Relaxed structures from a DFT study of As on Ga's site in GaP (F-43m)

They can include metastable forms and reference structures, such as a clean host or a free molecule. Learned potentials proposed many of the starting structures, and made any amorphous part.

A periodic cell (AsGa107P108), relaxed in HSE06:
216
Lattice="0 0 16.3558 0 16.3559 0 -16.3559 0 0" pbc="T T T"
Ga -5.457 -0.001 0.001
Ga -8.179 2.728 0
Ga -2.735 2.735 0.019
Ga -10.889 5.467 0
Ga -5.455 5.455 0.001
Ga 0.001 5.457 0.001
Ga -13.629 8.18 -0.001
Ga -8.176 8.176 0
Ga -2.728 8.179 0
Ga -5.466 10.889 0
Ga -8.18 13.629 -0.001
As -16.334 16.334 0.023
P -9.542 1.364 1.363
P -4.098 1.364 1.368
P -14.914 1.483 1.443
P -12.245 4.112 1.366
P -6.818 4.092 1.364
P -1.363 4.098 1.368
P -14.992 6.818 1.364
P -9.535 6.824 1.366
P -4.092 6.818 1.364
P -12.268 9.543 1.362
P -6.823 9.536 1.366
P -1.364 9.542 1.363
P -4.112 12.245 1.366
P -14.998 12.274 1.358
P -9.543 12.268 1.362
P -1.482 14.914 1.442
P -12.274 14.998 1.358
P -6.818 14.992 1.364
Ga -13.616 0.011 2.74
Ga -8.18 0.001 2.727
Ga -10.901 2.729 2.727
Ga -5.459 2.73 2.73
Ga -13.628 5.456 2.728
Ga -8.179 5.455 2.728
Ga -2.73 5.459 2.73
Ga -10.905 8.182 2.727
Ga -5.455 8.179 2.728
Ga -0.001 8.18 2.727
Ga -13.634 10.908 2.722
Ga -8.181 10.905 2.726
Ga -2.729 10.901 2.727
Ga -10.909 13.634 2.722
Ga -5.456 13.628 2.728
Ga -0.01 13.616 2.74
Ga -2.764 0.006 2.759
Ga -0.005 2.764 2.759
P -12.254 1.367 4.102
P -6.818 1.364 4.092
P -1.366 1.367 4.09
P -14.99 4.113 4.112
P -9.539 4.092 4.091
P -4.091 4.091 4.09
P -12.266 6.819 4.09
P -6.815 6.816 4.091
P -1.364 6.819 4.092
P -14.993 9.543 4.088
P -9.543 9.543 4.09
P -4.091 9.539 4.091
P -12.27 12.27 4.086
P -6.819 12.266 4.09
P -1.367 12.254 4.102
P -14.998 14.998 4.082
P -9.543 14.994 4.088
P -4.112 14.99 4.111
Ga -10.906 10.906 5.45
Ga -13.634 13.634 5.447
Ga -10.896 0.002 5.46
Ga -5.466 0 5.466
Ga -0.002 0.002 5.452
Ga -13.628 2.729 5.455
Ga -8.178 2.729 5.454
Ga -2.729 2.729 5.456
Ga -10.904 5.454 5.452
Ga -5.453 5.453 5.454
Ga 0 5.467 5.467
Ga -13.629 8.182 5.451
Ga -8.179 8.179 5.452
Ga -2.728 8.178 5.454
Ga -5.454 10.904 5.452
Ga -0.002 10.896 5.46
Ga -8.181 13.63 5.451
Ga -2.729 13.629 5.455
P -14.993 1.364 6.814
P -9.535 1.366 6.82
P -4.092 1.365 6.817
P -12.265 4.092 6.817
P -6.814 4.09 6.817
P -1.364 4.092 6.817
P -14.99 6.824 6.821
P -9.54 6.816 6.815
P -4.09 6.814 6.817
P -12.266 9.543 6.813
P -6.816 9.541 6.815
P -1.365 9.536 6.82
P -14.993 12.268 6.813
P -9.543 12.266 6.813
P -4.091 12.265 6.817
P -12.268 14.994 6.813
P -6.823 14.99 6.82
P -1.364 14.993 6.814
Ga -13.629 0.001 8.176
Ga -8.176 0.001 8.18
Ga -2.728 0 8.177
Ga -10.902 2.729 8.178
Ga -5.451 2.727 8.181
Ga 0 2.728 8.177
Ga -13.628 5.455 8.177
Ga -8.177 5.453 8.179
Ga -2.727 5.451 8.181
Ga -10.904 8.179 8.177
Ga -5.453 8.177 8.179
Ga 0 8.176 8.18
Ga -13.629 10.905 8.174
Ga -8.179 10.904 8.177
Ga -2.728 10.902 8.178
Ga -10.905 13.629 8.174
Ga -5.455 13.628 8.177
Ga -0.001 13.629 8.176
P -12.264 1.364 9.537
P -6.814 1.364 9.541
P -1.363 1.363 9.539
P -14.992 4.092 9.538
P -9.539 4.09 9.542
P -4.088 4.088 9.545
P -12.265 6.815 9.54
P -6.814 6.814 9.542
P -1.364 6.814 9.541
P -14.99 9.535 9.532
P -9.54 9.541 9.54
P -4.09 9.539 9.542
P -12.266 12.266 9.537
P -6.815 12.265 9.54
P -1.364 12.264 9.537
P -14.992 14.992 9.538
P -9.535 14.99 9.532
P -4.092 14.992 9.538
Ga -10.889 0 10.889
Ga -5.455 -0.001 10.901
Ga 0.001 -0.001 10.898
Ga -13.626 2.73 10.897
Ga -8.175 2.727 10.905
Ga -2.724 2.724 10.906
Ga -10.901 5.453 10.903
Ga -5.451 5.451 10.905
Ga 0.001 5.455 10.901
Ga -13.628 8.179 10.901
Ga -8.177 8.177 10.903
Ga -2.727 8.175 10.905
Ga -10.904 10.904 10.902
Ga -5.453 10.902 10.903
Ga 0 10.889 10.889
Ga -13.628 13.628 10.9
Ga -8.179 13.628 10.901
Ga -2.73 13.626 10.897
P -14.99 12.244 12.243
P -12.245 14.99 12.244
P -14.988 1.363 12.258
P -9.539 1.364 12.264
P -4.09 1.359 12.266
P -12.266 4.091 12.265
P -6.811 4.088 12.268
P -1.359 4.09 12.266
P -14.992 6.818 12.264
P -9.539 6.814 12.266
P -4.088 6.811 12.268
P -12.265 9.539 12.264
P -6.814 9.539 12.266
P -1.364 9.539 12.264
P -9.539 12.265 12.264
P -4.091 12.266 12.265
P -6.818 14.992 12.264
P -1.363 14.988 12.258
Ga -13.598 0.005 13.592
Ga -8.179 0 13.628
Ga -16.337 2.735 13.621
Ga -10.901 2.728 13.627
Ga -5.449 2.724 13.632
Ga -2.724 5.45 13.632
Ga -13.626 5.459 13.626
Ga -8.175 5.451 13.629
Ga -10.902 8.178 13.627
Ga -5.451 8.175 13.629
Ga 0 8.179 13.628
Ga -13.628 10.901 13.627
Ga -8.178 10.902 13.627
Ga -2.729 10.9 13.627
Ga -10.901 13.629 13.627
Ga -5.459 13.626 13.626
Ga -0.005 13.597 13.592
Ga -2.735 16.337 13.621
P -14.914 14.913 14.873
P -12.266 1.366 14.989
P -6.817 1.363 14.993
P -1.4 1.399 14.957
P -14.988 4.098 14.993
P -9.539 4.092 14.991
P -4.09 4.09 14.997
P -12.264 6.818 14.992
P -6.814 6.814 14.992
P -1.363 6.817 14.993
P -14.993 9.542 14.992
P -9.535 9.536 14.99
P -4.092 9.539 14.991
P -12.254 12.254 14.989
P -6.818 12.264 14.992
P -1.366 12.266 14.989
P -9.542 14.993 14.992
P -4.098 14.988 14.992
Ga -13.616 13.616 16.345
Ga -10.904 0.002 16.354
Ga -13.598 2.764 16.351
Ga -10.896 10.896 16.354
Ga -0.002 10.904 16.354
Ga -2.764 13.597 16.35

A periodic cell (AsGa107P108), relaxed in HSE06:
216
Lattice="0 0 16.3558 0 16.3559 0 -16.3559 0 0" pbc="T T T"
Ga -8.181 2.725 0.001
Ga -5.461 5.455 0.003
Ga -13.626 8.185 -0.001
Ga -8.183 8.179 0.002
Ga -2.728 8.188 0.003
Ga -5.453 10.909 0.002
Ga 0.001 10.907 0.001
Ga -5.459 16.353 -0.001
Ga -2.785 2.713 0.059
Ga -16.342 5.512 0.059
P -4.131 1.347 1.405
P -14.991 1.362 1.376
P -9.546 1.36 1.358
P -12.28 4.086 1.35
P -6.821 4.09 1.366
P -1.365 4.091 1.373
P -9.547 6.814 1.362
P -4.088 6.814 1.362
P -14.977 6.857 1.405
P -12.263 9.544 1.361
P -6.814 9.541 1.362
P -1.363 9.547 1.366
P -14.99 12.272 1.358
P -9.539 12.265 1.361
P -4.087 12.274 1.362
P -12.264 14.99 1.358
P -6.817 14.99 1.361
P -1.36 15.006 1.35
Ga -8.181 0 2.723
Ga -10.908 2.724 2.721
Ga -0.005 2.732 2.737
Ga -13.627 5.451 2.734
Ga -8.182 5.454 2.727
Ga -2.728 5.454 2.736
Ga -10.905 8.178 2.727
Ga -5.451 8.177 2.726
Ga -13.63 10.907 2.723
Ga -8.177 10.903 2.725
Ga -2.727 10.909 2.727
Ga -16.354 13.634 2.721
Ga -10.902 13.629 2.723
Ga -5.452 13.632 2.727
Ga -13.621 16.347 2.73
Ga -2.724 16.353 2.734
Ga -5.476 2.732 2.751
Ga -0.005 8.202 2.751
P -12.265 1.362 4.089
P -6.827 1.359 4.101
P -1.362 1.361 4.093
P -14.99 4.088 4.093
P -9.544 4.087 4.087
P -4.092 4.09 4.096
P -12.263 6.813 4.092
P -6.814 6.814 4.089
P -1.363 6.818 4.096
P -9.539 9.539 4.087
P -4.088 9.541 4.089
P -14.988 9.553 4.101
P -12.264 12.265 4.085
P -6.813 12.266 4.087
P -1.361 12.27 4.087
P -14.991 14.991 4.089
P -9.538 14.99 4.085
P -4.087 14.99 4.092
Ga -16.35 -0.001 5.456
Ga -5.449 0 5.455
Ga -13.628 2.721 5.456
Ga -8.184 2.724 5.459
Ga -2.726 2.725 5.456
Ga -10.902 5.449 5.454
Ga -5.452 5.454 5.457
Ga 0.001 5.453 5.456
Ga -13.63 8.175 5.455
Ga -8.177 8.177 5.451
Ga -2.727 8.179 5.457
Ga -16.354 10.911 5.459
Ga -10.902 10.902 5.45
Ga -5.451 10.903 5.451
Ga -13.626 13.626 5.45
Ga -8.176 13.628 5.45
Ga -2.723 13.628 5.454
Ga -10.9 16.353 5.45
P -14.988 1.359 6.819
P -9.542 1.36 6.817
P -4.083 1.36 6.82
P -12.262 4.085 6.813
P -6.812 4.087 6.819
P -1.36 4.086 6.816
P -14.99 6.81 6.82
P -9.539 6.813 6.813
P -4.087 6.814 6.822
P -12.264 9.537 6.813
P -6.813 9.539 6.814
P -1.361 9.538 6.819
P -14.99 12.269 6.817
P -9.537 12.264 6.812
P -4.087 12.265 6.813
P -12.261 14.988 6.808
P -6.811 14.99 6.813
P -1.358 14.988 6.813
Ga -16.354 2.724 8.183
Ga -10.908 2.717 8.182
Ga -5.445 2.724 8.183
Ga -13.626 5.44 8.181
Ga -8.179 5.449 8.177
Ga -2.72 5.446 8.18
Ga -16.354 8.172 8.183
Ga -10.902 8.175 8.177
Ga -5.452 8.178 8.18
Ga -13.626 10.902 8.174
Ga -8.176 10.902 8.177
Ga -2.723 10.905 8.177
Ga -16.347 13.634 8.182
Ga -10.9 13.626 8.175
Ga -5.449 13.628 8.177
Ga -13.62 16.346 8.18
Ga -8.176 16.353 8.174
Ga -2.713 16.352 8.181
P -1.332 1.334 9.544
P -12.264 1.357 9.538
P -6.814 1.362 9.539
P -14.963 4.058 9.544
P -9.539 4.085 9.536
P -12.264 6.81 9.538
P -6.818 6.813 9.538
P -14.991 9.541 9.539
P -9.539 9.538 9.538
P -4.087 9.544 9.538
P -12.262 12.26 9.536
P -6.811 12.265 9.538
P -1.358 12.265 9.536
P -14.986 14.99 9.537
P -9.534 14.988 9.536
P -4.084 14.99 9.538
P -4.075 4.086 9.555
P -1.359 6.802 9.555
Ga -16.258 0.045 10.949
Ga -13.675 2.628 10.95
Ga -8.182 2.721 10.903
Ga -2.721 2.666 10.882
Ga -16.296 5.448 10.882
Ga -10.906 5.44 10.9
Ga -5.459 5.451 10.901
Ga -13.621 8.182 10.895
Ga -8.181 8.175 10.905
Ga -2.724 8.186 10.901
Ga -16.35 10.908 10.903
Ga -10.9 10.902 10.901
Ga -5.449 10.907 10.905
Ga -13.62 13.632 10.895
Ga -8.176 13.626 10.901
Ga -2.713 13.632 10.9
Ga -10.906 16.347 10.895
Ga -5.456 16.347 10.895
P -12.269 4.058 12.238
P -1.402 4.129 12.229
P -1.332 14.995 12.238
P -9.545 1.359 12.263
P -4.101 1.361 12.266
P -6.819 4.088 12.265
P -14.99 6.828 12.266
P -9.546 6.81 12.265
P -4.13 6.857 12.251
P -12.265 9.541 12.266
P -1.362 9.545 12.265
P -6.826 9.553 12.263
P -14.989 12.271 12.263
P -9.542 12.269 12.264
P -4.083 12.272 12.265
P -12.264 14.99 12.261
P -6.814 14.991 12.266
P -15.097 1.467 12.369
Ga -13.676 0.047 13.532
Ga -8.182 -0.001 13.625
Ga -10.908 2.725 13.629
Ga -5.462 2.731 13.635
Ga -13.605 5.448 13.571
Ga -8.181 5.453 13.629
Ga -2.784 5.511 13.616
Ga -10.908 8.172 13.628
Ga -5.475 8.202 13.636
Ga -0.005 8.188 13.635
Ga -13.628 10.908 13.625
Ga -8.184 10.911 13.629
Ga -2.726 10.907 13.629
Ga -16.354 13.635 13.629
Ga -10.908 13.634 13.621
Ga -5.446 13.634 13.628
Ga -2.721 16.332 13.571
As -0.723 3.449 14.355
P -12.27 1.335 14.962
P -1.406 1.324 15.035
P -6.819 1.361 14.992
P -14.953 4.133 15.035
P -9.541 4.086 14.99
P -4.099 4.091 14.995
P -12.279 6.802 14.99
P -6.821 6.818 14.994
P -1.365 6.825 14.995
P -14.99 9.545 14.992
P -9.544 9.539 14.991
P -4.092 9.547 14.994
P -12.262 12.266 14.988
P -6.812 12.27 14.991
P -1.36 12.267 14.99
P -14.964 14.997 14.962
P -9.539 14.989 14.988
P -4.075 15.006 14.99
Ga -13.626 13.633 16.343
Ga -10.907 16.353 16.343
Ga -13.607 2.668 16.352
Ga -10.904 5.447 16.351
Ga -10.902 10.906 16.353
Ga -8.179 13.629 16.353
Ga -2.72 13.631 16.351
Ga -16.297 16.333 16.352

A periodic cell (AsGa107P108, charge -1, net moment 1 μB), relaxed in HSE06:
216
Lattice="0 0 16.3558 0 16.3559 0 -16.3559 0 0" pbc="T T T"
Ga -5.45 0 0
Ga -10.887 5.472 0.001
Ga 0 5.45 0
Ga -5.472 10.887 0.001
As -16.017 16.017 0.339
P -15.007 12.289 1.349
P -12.289 15.007 1.349
P -9.545 1.366 1.36
P -4.095 1.377 1.355
P -12.237 4.12 1.363
P -6.82 4.095 1.361
P -1.376 4.095 1.355
P -14.994 6.818 1.362
P -9.535 6.829 1.365
P -4.094 6.82 1.361
P -12.271 9.547 1.36
P -6.829 9.535 1.365
P -1.366 9.545 1.359
P -4.12 12.238 1.363
P -9.547 12.271 1.36
P -6.818 14.994 1.362
P -14.887 1.538 1.469
P -1.537 14.887 1.469
Ga -13.622 0.037 2.734
Ga -8.181 0.003 2.724
Ga -10.903 2.731 2.728
Ga -5.455 2.729 2.719
Ga -13.63 5.454 2.725
Ga -8.179 5.457 2.725
Ga -2.729 5.455 2.719
Ga -10.909 8.185 2.724
Ga -5.457 8.179 2.725
Ga -0.003 8.181 2.724
Ga -13.646 10.92 2.71
Ga -8.185 10.91 2.724
Ga -2.731 10.903 2.728
Ga -10.92 13.646 2.71
Ga -5.454 13.631 2.725
Ga -0.037 13.621 2.734
Ga -2.784 0.01 2.751
Ga -0.01 2.785 2.752
P -12.242 1.369 4.114
P -6.818 1.366 4.089
P -1.37 1.371 4.08
P -14.993 4.12 4.119
P -9.539 4.095 4.09
P -4.093 4.093 4.086
P -12.267 6.82 4.089
P -6.817 6.817 4.091
P -1.366 6.818 4.089
P -14.996 9.547 4.085
P -9.546 9.547 4.088
P -4.095 9.539 4.09
P -1.369 12.242 4.114
P -12.277 12.277 4.079
P -6.82 12.267 4.088
P -15.007 15.007 4.067
P -9.547 14.996 4.085
P -4.12 14.993 4.118
Ga -0.005 0.005 5.442
Ga -2.728 2.728 5.449
Ga -13.632 8.185 5.447
Ga -8.182 8.182 5.449
Ga -10.913 10.913 5.443
Ga -13.646 13.646 5.436
Ga -8.185 13.632 5.446
Ga -10.89 0.007 5.466
Ga -5.472 0 5.469
Ga -13.627 2.731 5.453
Ga -8.177 2.73 5.452
Ga -10.905 5.455 5.45
Ga -5.453 5.453 5.452
Ga 0.001 5.472 5.469
Ga -2.73 8.177 5.452
Ga -5.455 10.906 5.45
Ga -0.007 10.89 5.466
Ga -2.731 13.627 5.453
P -14.996 1.366 6.811
P -9.53 1.368 6.826
P -4.094 1.367 6.815
P -12.266 4.095 6.817
P -6.814 4.091 6.817
P -1.367 4.094 6.815
P -14.991 6.829 6.821
P -9.542 6.818 6.814
P -4.091 6.814 6.817
P -12.268 9.547 6.809
P -6.818 9.542 6.814
P -1.368 9.53 6.826
P -14.996 12.271 6.809
P -9.547 12.268 6.809
P -4.095 12.266 6.817
P -12.271 14.996 6.809
P -6.829 14.991 6.821
P -1.366 14.996 6.811
Ga -13.632 0.003 8.174
Ga -8.171 0.003 8.184
Ga -2.728 0.004 8.176
Ga -10.904 2.73 8.179
Ga -5.45 2.729 8.182
Ga -0.004 2.728 8.176
Ga -13.631 5.457 8.177
Ga -8.179 5.454 8.177
Ga -2.728 5.45 8.182
Ga -10.906 8.182 8.174
Ga -5.454 8.179 8.177
Ga -0.003 8.171 8.185
Ga -13.632 10.909 8.171
Ga -8.182 10.906 8.174
Ga -2.73 10.904 8.179
Ga -10.909 13.632 8.171
Ga -5.457 13.631 8.177
Ga -0.003 13.632 8.174
P -12.267 1.366 9.538
P -6.81 1.365 9.546
P -1.365 1.365 9.541
P -14.995 4.095 9.536
P -9.539 4.091 9.542
P -4.087 4.087 9.546
P -12.265 6.817 9.539
P -6.815 6.815 9.541
P -1.365 6.81 9.546
P -14.991 9.535 9.527
P -9.542 9.542 9.538
P -4.091 9.539 9.542
P -12.267 12.267 9.536
P -6.817 12.265 9.539
P -1.366 12.267 9.538
P -14.994 14.994 9.537
P -9.535 14.991 9.527
P -4.094 14.995 9.536
Ga -10.887 0 10.884
Ga -5.445 0.005 10.911
Ga 0 0 10.906
Ga -13.637 2.729 10.901
Ga -8.174 2.728 10.906
Ga -2.724 2.724 10.917
Ga -0.005 5.445 10.911
Ga -10.904 5.453 10.903
Ga -5.45 5.45 10.905
Ga -13.631 8.179 10.899
Ga -8.179 8.179 10.902
Ga -2.728 8.174 10.906
Ga -10.905 10.906 10.901
Ga -5.453 10.904 10.903
Ga 0 10.887 10.884
Ga -13.631 13.631 10.902
Ga -8.179 13.631 10.899
Ga -2.729 13.637 10.901
P -14.993 12.237 12.236
P -12.238 14.993 12.236
P -15.001 1.376 12.261
P -9.541 1.367 12.262
P -4.078 1.354 12.278
P -12.27 4.093 12.263
P -6.809 4.087 12.269
P -1.354 4.078 12.278
P -14.995 6.82 12.261
P -9.539 6.814 12.265
P -4.087 6.809 12.269
P -12.266 9.539 12.261
P -6.814 9.539 12.265
P -1.367 9.541 12.262
P -9.539 12.266 12.261
P -4.093 12.27 12.263
P -6.82 14.995 12.261
P -1.376 15.001 12.26
Ga -13.605 0.01 13.572
Ga -8.18 0.004 13.628
Ga -10.907 2.728 13.628
Ga -5.439 2.724 13.632
Ga -2.724 5.439 13.632
Ga -13.637 5.455 13.627
Ga -8.174 5.45 13.627
Ga -10.904 8.177 13.626
Ga -5.45 8.174 13.627
Ga -0.004 8.18 13.628
Ga -13.627 10.903 13.625
Ga -8.177 10.904 13.626
Ga -2.728 10.907 13.628
Ga -10.903 13.627 13.625
Ga -5.455 13.637 13.626
Ga -0.01 13.604 13.571
Ga -2.682 0.036 13.674
Ga -0.036 2.682 13.674
P -14.887 14.886 14.818
P -12.276 1.371 14.985
P -6.815 1.365 14.991
P -15.001 4.095 14.979
P -9.541 4.094 14.989
P -4.078 4.078 15.002
P -12.267 6.818 14.99
P -6.81 6.81 14.991
P -1.365 6.815 14.991
P -14.996 9.545 14.989
P -9.53 9.53 14.988
P -4.094 9.541 14.989
P -12.242 12.242 14.986
P -6.818 12.267 14.99
P -1.371 12.276 14.985
P -9.545 14.996 14.989
P -4.095 15.001 14.979
P -1.284 1.284 15.072
Ga -2.682 2.682 16.319
Ga -13.605 2.784 16.346
Ga -10.89 10.89 16.349
Ga -13.622 13.621 16.319
Ga -2.784 13.605 16.346
Ga -10.914 0.005 16.35
Ga -8.18 2.728 16.352
Ga -5.445 5.445 16.351
Ga -13.632 8.182 16.353
Ga -8.171 8.171 16.353
Ga -2.728 8.18 16.352
Ga -0.005 10.914 16.35
Ga -8.181 13.632 16.353
